optB88-vdW//rev-vdW-DF2 run on CH₃CH(C)NC(CH₃)O(ads) → CH₃C(O)N(ads) + CH₃CHC(ads) on Co(0001) (remark: the same calculation in rev-vdW-DF2 missed its lab check) finished: activation energy (E_a) relative to the adsorbed reactant state = 0.81 eV
RPBE-D3//r2SCAN+rVV10 run on aniline adsorbed on bare bixbyite Y2O3(111), intact molecule, surface coverage 0.52 nm^-2 finished: E_ad (negative values indicate attraction to the surface) = -1.51 eV
rev-vdW-DF2//r2SCAN+rVV10 run on α-quartz SiO2(0001) with 9.7 geminal silanols per nm², after adsorbing 1.4 HF per nm², 1.44 nm² cell finished: E_vac(modified) − E_vac(unmodified), each relative to the potential deep in the slab = -0.34 eV
PBE0-D3(BJ)//ωB97X-D3(BJ) run on prereaction complex for the insertion PtCl₂(CO)₂(g) + SiH₂(g) → Pt(SiH₂Cl)Cl(CO)₂(g), S = 0 (remark: not checked against measurements) finished: ΔH(298 K) relative to separated reactants = -83.3 kJ mol⁻¹
r2SCAN+rVV10 run on clean (0001) surface of ruthenium, dicarbonyl(cyclopentadienyl)cobalt adsorbed on a full inhibitor layer of butanethiol (bound by BuSH → C4H9S* + ½ H2; 5.7 per nm²), 1.57 nm² supercell (remark: not checked against measurements) finished: molecular adsorption energy (negative if bound) = -0.40 eV
HISS run on N DB with three Ga back bonds near the Si₃N₄/GaN interfaces on the polar faces, 0.9 Å into the GaN from interface 2, the N face, (000-1), of GaN against Si3N4, total charge 0, reaction: N• + H2 → N-H + H (remark: one path at one site in one model; the released atom ends up bonded, not free; the start is hardly a minimum; not checked against measurements) finished: forward reaction barrier = 0.09 eV, reaction energy, ΔE = -1.11 eV
harmonic transition-state theory on RPBE//rev-vdW-DF2 run on Si(CH₃)₃(ads) → Si(CH₃)₂(ads) + CH₃(ads) on W(110) finished: log10 of the rate constant of the forward reaction in s⁻¹ at 200 °C = 8.0, log10 of the rate constant of the forward reaction in s⁻¹ at 300 °C = 8.9, log10 of the rate constant of the forward reaction in s⁻¹ at 400 °C = 9.5, log10 of the reverse rate constant in s⁻¹ at 300 °C, per site at unit coverages = 4.1
RPBE ΔSCF on r2SCAN+rVV10 geometries run on bare NiSi(010), in the setting Pnma, whose b is the shortest axis, surface Si atom (bonded to 4 Ni and Si, and to Si of the adsorbate; 0.2 Å above the adsorbate-free surface's top heavy atom) beside reacted SiMe3Cl (split into C3H9Si (on Si) and Cl (on Si)), coverage 0.89 per nm² (remark: its lab check passed, but had no case like this; the thin slab distorts; the surface is metastable, as it has a lower form; other products may be lower) finished: Si 2p3/2 BE (vs. E_F, one-point calibration to experiment) = 99.00 eV, Si 2p3/2 relative binding energy (substrate line set to zero) = -0.67 eV
PBEsol (partly with r2SCAN force constants) + T-matrix and Boltzmann transport run on β-silicon carbide, substitutional Sc on the C site, charge state +1, Sc relaxed off-center, resembling an interstitial–vacancy pair, free-carrier scattering neglected (remark: the same calculation in r2SCAN missed its lab check on dopants that give free carriers; the defect's scattering is probably a little low; may not be converged in the phonon mesh; rough, as it's largely extrapolated to long waves; from a small supercell, whose images affect the defect strongly) finished: lattice part of the thermal conductivity at room temperature with 1 × 10²¹ defects per cm³ = 69.0 W/(m·K)
PBEsol run on monoclinic (P21/c) ZrO2 with Sc on 6.25% of the cation sites and compensating vacancies on 1.56% of the O sites, stress-free, one quasi-random Zr30Sc2O63 cell (remark: not checked against measurements) finished: shortest pseudocubic lattice parameter = 5.134 angstrom, intermediate-length cell edge in the pseudocubic setting = 5.198 angstrom, longest pseudocubic lattice parameter = 5.296 angstrom
r2SCAN on r2SCAN+rVV10 geometries run on pristine rhodium (111) substrate, I atom (in ISi; bonded to Si) of reacted SiI4 (split into ISi (on Rh) and 3 × I (on Rh)), coverage = 1.01/nm2 (remark: other products may be lower; a charge-transfer final state, so the main line may lie higher) finished: final-state Bader charge of I, including the core-hole charge = 0.01 e, screening electrons gained by the adsorbate with the core hole (Bader count, which overstates charge transfer) = 1.00
r2SCAN ΔSCF run on amorphous In-Ga-Zn oxide (In:Ga:Zn = 2:2:1), O atom (neighbours Ga at 1.91 Å (which has 4 O), Zn at 2.02 Å (4 O), Zn at 2.05 Å (4 O), In at 2.15 Å (5 O)), defect-free, quenched sample 8 (remark: not checked against measurements; a learned potential made the glass) finished: O 1s XPS binding energy shift vs. the mean over O atoms in the defect-free film = 0.80 eV
HSE06-D3(BJ)//r2SCAN+rVV10 run on (100) silicon with a 2×1 dimer reconstruction and every dimer atom singly H-terminated, etch step (*Si)2(*SiH)Si(OH) + H2O(g) → (*Si)(*SiH)Si(OH)2 + *SiH (H2O breaking the Si-Si back bond), 1.18 nm² surface cell (remark: r2SCAN+rVV10 missed its lab check on barriers) finished: barrier height ΔE‡ above the adsorbed pre-reaction complex = 1.63 eV, transition-state energy relative to the separated reactants = 1.16 eV, backward activation energy E_a,b = 1.35 eV
B2GP-PLYP-D3(BJ)//ωB97X-D3(BJ) run on gas-phase ion-pair formation e⁻ + Ru(EtCp)(CO) → Ru(CO)⁺ + EtCp⁻ + e⁻ (remark: not checked against measurements) finished: thermochemical threshold at 0 K = 9.77 eV
RPBE ΔSCF on r2SCAN+rVV10 geometries run on clean RuAl(110), C atom (bonded to 3 H and Al) of intact adsorbed AlMe2Cl, coverage = 1.00/nm2 (remark: its lab check passed, but had no case like this; at best metastable, as a reacted form is lower) finished: C 1s BE (vs. E_F, one-point calibration to experiment) = 283.13 eV
transition-state theory on r2SCAN+rVV10 run on clean (111) surface of platinum, reaction MoO2Cl2 → MoO2Cl* + Cl* at a full inhibitor layer of acetylacetone (enol) (bound by Hacac → C5H7O2* + ½ H2; 2.4 per nm²), less one molecule per cell,, 1.67 nm² periodic slab, gas held at 10 Pa (remark: not checked against measurements; with estimated vibrations) finished: Arrhenius activation energy at 400 °C, relative to the adsorbed state = 0.14 eV, log10 A (s⁻¹), reaction from the adsorbed state, 400 °C = 13.2, log10 k_fwd (k_fwd in s⁻¹, adsorbed reactant) at 400 °C = 12.1, base-10 logarithm of the reverse rate coefficient in s⁻¹ at 400 °C = 12.2, log10 of the site-normalised forward rate (s⁻¹) at 400 °C, reverse step neglected = 4.2
LAK + Boltzmann transport with a constant mean free path run on orthorhombic Y₅Ge₄ (space group Cmce, No. 64), crystal structure from r²SCAN, cell edges b, c, a in order of increasing length (remark: the same calculation in r2SCAN missed its lab check; so anisotropic that a polycrystal's value can lie far from the mean) finished: Hall carrier concentration n_H at 295 K (from the magnitude of the mean R_H) = 0.890 ×10²² cm⁻³, Hall-effect mobility at 295 K per nm of carrier mean free path = 1.99 cm² V⁻¹ s⁻¹
harmonic transition-state theory on r2SCAN+rVV10//rev-vdW-DF2 run on elementary step MoNBr₂* → MoNBr* + Br* on β-Mo₂N(001) (Mo/N termination) (remark: the same calculation in rev-vdW-DF2 missed its lab check on barriers; the saddle has no imaginary mode on a rigid slab; an earlier saddle may be higher) finished: log10 of the rate constant of the forward reaction in s⁻¹ at 200 °C = 11.2, log10 of the rate constant of the forward reaction in s⁻¹ at 300 °C = 11.4, log10 of the rate constant of the forward reaction in s⁻¹ at 400 °C = 11.6, log10 of the reverse rate constant in s⁻¹ at 300 °C, per site at unit coverages = 6.8
a mean-field microkinetic model on rev-vdW-DF2 (worse than guessing on published processes) run on thermal ALD of TaN on N-terminated ε-TaN(10-11) from TaF5, then NH3, then H2, doses: 10 Pa for 2 s then 100 Pa for 10 s then 100 Pa for 10 s, with 5 s purges (remark: this model missed its lab check; the model lacks some of a nitride's states, so a lack of growth may be false; by-products leave only because the model's crowding weakens their binding; self-limited growth; the amount may depend on the film's assumed reach) finished: net areal density of N atoms added per cycle at 400 °C = 0.42 atoms/nm², net areal density of Ta atoms added per cycle at 400 °C = 0.41 atoms/nm²
ωB97M-V//ωB97X-D3(BJ) run on electron-induced heterolytic cleavage FeBr(CO)₄ → Fe(CO)₄⁺ + Br⁻ in the gas phase (remark: not checked against measurements; a ground state's spin is unsure) finished: thermochemical threshold at 0 K = 6.42 eV
LC-ωPBE-D3(BJ)/SMD//B3LYP-D4 run on Ge–Si bond cleavage in GeH₂(SiH₃)-SiH₃ (a cluster model of SiGe) by HCl in aqueous solution, with 3 extra waters treated explicitly, 1 mol L⁻¹ preassembled etchant, direct pathway involving no adduct (remark: this method missed its lab check; the change with temperature is unreliable; ωB97M-V's barriers for Ge and SiGe are far above those from measured etch rates) finished: decadic logarithm of the Eyring–Polanyi rate per bond in s⁻¹ at 80 °C with the pre-formed etchant complex at 1 mol dm⁻³ = -11.7
r2SCAN run on α-Al2O3 (space group R-3c), C on Al's site next to interstitial O, charge -3, C1 symmetry, atom: the defect's C, with 2 O and 1 Al as neighbours finished: Einstein frequency along the stiffest axis (all other atoms fixed) = 1364 1/cm, Einstein-oscillator wavenumber ν̃_E for one atom vibrating along its second-stiffest axis in an otherwise rigid lattice = 1267 1/cm, lowest vibrational wavenumber from the single-atom partial Hessian (all other atoms frozen) = 556 1/cm
rev-vdW-DF2 run on one Ge atom filling a single Si vacancy in the top atomic layer of the Si-terminated (011) facet of IrSi, indexed with b < a < c finished: perpendicular height of germanium measured from the outermost atoms of the clean surface = 0.24 angstrom, off-center displacement of Ge = 0.24 angstrom, r(Ge–nearest Ir) = 2.49 angstrom, r(Ge–nearest Si) = 2.69 angstrom, QTAIM charge of Ge = 0.43 e, maximum host-atom displacement = 0.08 angstrom
r2SCAN run on cubic Mo (molybdenum) (space group Im-3m, No. 229), interstitial Cl atom, ground-state configuration, Cl adjacent to 4 Mo finished: lowest of the three local vibrational mode energies of Cl (host atoms fixed) = 38 meV, second-lowest of the three local vibrational mode energies of Cl (host atoms fixed) = 59 meV, highest of the three localised-mode energies of chlorine (frozen host) = 59 meV
harmonic transition-state theory on optB88-vdW//rev-vdW-DF2 run on CCH₂CH₂C* → CCH₂CHC* + H* on Ir(211) (remark: the same calculation in rev-vdW-DF2 missed its lab check on barriers) finished: log10 of the rate constant of the forward reaction in s⁻¹ at 200 °C = 3.1, log10 of the rate constant of the forward reaction in s⁻¹ at 300 °C = 4.9, log10 of the rate constant of the forward reaction in s⁻¹ at 400 °C = 6.1, log10 of the reverse rate constant in s⁻¹ at 300 °C, per site at unit coverages = 3.4
rev-vdW-DF2 run on adsorbed SiHCH₃ on Sc–Si-terminated ScSi(010) (lattice constants ordered c < a < b) finished: total net Bader charge summed over the adsorbate atoms = -0.71 e, change in work function due to adsorption of one adsorbate per 1.16 nm² = 0.23 eV, maximum harmonic vibrational wavenumber of the adsorbate = 2985 1/cm
LAK on r2SCAN geometries run on amorphous indium-zinc oxide (1:1 In:Zn), O atom (bonded to 4 Zn; 2.94 Å from the defect) at an O vacancy (charge +2; the missing O was bonded to 2 In and 1 Zn; nearest metals In at 2.0 Å, In at 2.1 Å, Zn at 2.8 Å, Zn at 3.3 Å and Zn at 3.5 Å) (remark: such values missed their lab check; a learned potential made the glass) finished: C_Q(¹⁷O) = 2.54 MHz
scalar-relativistic Hartree-Fock run on chlorine–gallium neutral-atom pair in isolation, lowest state found, impact parameter b = 0, vs. E_cm (remark: not checked against measurements) finished: distance of closest approach at 1 eV = 1.657 angstrom, distance of closest approach at 3 eV = 1.588 angstrom, distance of closest approach at 10 eV = 1.438 angstrom, distance of closest approach at 30 eV = 1.230 angstrom, distance of closest approach at 100 eV = 0.948 angstrom, distance of closest approach at 300 eV = 0.711 angstrom
transition-state theory on PBE0-D3(BJ) run on gas-phase reaction MoO2(NMe2)2 → MoO2H(NMe2) + MeN=CH2 (remark: not checked against measurements) finished: log10 of the first-order rate coefficient at the high-pressure limit, in s⁻¹, at 200 °C = -9.7, log10 of the first-order rate coefficient at the high-pressure limit, in s⁻¹, at 300 °C = -5.7, log10 of the first-order rate coefficient at the high-pressure limit, in s⁻¹, at 400 °C = -2.9
ωB97M-V/SMD//B3LYP-D4 run on the aqueous cleavage of the Si-O bond of Si(OSi(OH)3)(OH)2-OSi(OH)3 (a cluster model of SiO2) by HF2⁻, 3 further explicit waters, etchant at 1 mol/L, associative path (remark: this method missed its lab check) finished: electronic energy change from the isolated reactants to the product complex = -90.9 kJ mol⁻¹
ωB97M-V//ωB97X-D3(BJ) run on the gas-phase ion-pair formation e⁻ + GeCl4(NH3) → GeCl3(NH3)⁺ + Cl⁻ + e⁻ (remark: not checked against measurements) finished: thermochemical threshold at 0 K = 6.26 eV
r2SCAN+rVV10//rev-vdW-DF2 run on reaction HCl* → Cl* + H* on Si-terminated CoSi2(111) precovered with 2.0 Co(Cp) per nm², surface cell area 1.49 nm² (remark: not checked against measurements) finished: Δ_rE for separately adsorbed species = -1.18 eV